Simulation summary

Compound, Symmetry, Case, Theory, Remark, Electron effective mass [m_e]
Sb2SSeTe, C2/m, "sheet, 2 layers", rVV10, doubtful: the gap is so narrow that the bands may be inverted, 0.11